{"compound": "orthorhombic AlAu3Ga4Y2", "space_group": "C222, #21", "system": "Hf substitutional on Y, 1/6 substitution", "method": "DFT-HSE06", "N(E) within ~0.4 eV of EF [states/eV per atom]": 0.294}
{"compound": "orthorhombic AgBa2Ga4Ge3", "space_group": "C222, #21", "system": "Zn substitutional on Ga (site 1 of 3), 1/12 substitution", "method": "r2SCAN+D3(BJ)", "N(E) within ~0.4 eV of EF [states/eV per atom]": 0.307}